Computed values

Calculations on the reaction O-[C3H9Si]* + MoO2Cl2 → O-MoO2Cl* + [C3H9Si]Cl at a full inhibitor layer of chlorotrimethylsilane (bound by SiMe3Cl + H* → SiC3H9* + HCl; 2.7 per nm²), less one molecule per cell, on OH-terminated amorphous Al2O3 (7.2 OH nm⁻²) (1.11 nm² supercell) with r2SCAN+rVV10 (remark: one patch of a glass that a learned potential made; the slab has a lower form) yield a transition-state Si–Cl distance (reacting atoms) of 2.40 Å, a transition-state Mo–O distance (reacting atoms) of 1.96 Å, a transition-state Si–O distance (reacting atoms) of 2.07 Å and a transition-state Mo–Cl distance (reacting atoms) of 2.53 Å.
With r2SCAN+rVV10, we obtain for the reaction O-[C5H13O2Si]* + HfCl4 → O-HfCl3* + [C5H13O2Si]Cl at a full inhibitor layer of trimethoxy(propyl)silane (bound by Si(nPr)(OMe)3 + H* → SiC5H13O2* + CH4O; 2.8 per nm²), less one molecule per cell, on OH-terminated amorphous SiO2 (4.1 OH nm⁻²) (1.45 nm² supercell) (remark: an unconfirmed saddle; one patch of a glass that a learned potential made; the slab has a lower form) a transition-state Si–Cl distance (reacting atoms) of 2.33 Å, a transition-state Hf–O distance (reacting atoms) of 2.33 Å, a transition-state Si–O distance (reacting atoms) of 1.92 Å and a transition-state Hf–Cl distance (reacting atoms) of 2.67 Å.
With r2SCAN+rVV10, we obtain for the reaction O-[C3H9Si]* + HfCl4 → O-HfCl3* + [C3H9Si]Cl at a full inhibitor layer of (dimethylamino)trimethylsilane (bound by SiMe3(NMe2) + H* → SiC3H9* + C2H7N; 3.4 per nm²) on OH-terminated amorphous TiO2 (4.1 OH nm⁻²) (1.46 nm² supercell) (remark: one patch of a glass that a learned potential made) a transition-state Si–Cl distance (reacting atoms) of 2.49 Å, a transition-state Hf–O distance (reacting atoms) of 2.06 Å, a transition-state Si–O distance (reacting atoms) of 2.11 Å and a transition-state Hf–Cl distance (reacting atoms) of 2.47 Å.
Calculations on the reaction O-[C3H9Si]* + HfCl4 → O-HfCl3* + [C3H9Si]Cl at a full inhibitor layer of (dimethylamino)trimethylsilane (bound by SiMe3(NMe2) + H* → SiC3H9* + C2H7N; 2.7 per nm²), less one molecule per cell, on amorphous MoO3 with 4.1 OH/nm² (model of the native oxide on Mo) (1.46 nm² supercell) with r2SCAN+rVV10 (remark: one patch of a glass that a learned potential made) yield a transition-state Si–Cl distance (reacting atoms) of 2.54 Å, a transition-state Hf–O distance (reacting atoms) of 3.66 Å, a transition-state Si–O distance (reacting atoms) of 2.13 Å and a transition-state Hf–Cl distance (reacting atoms) of 2.54 Å.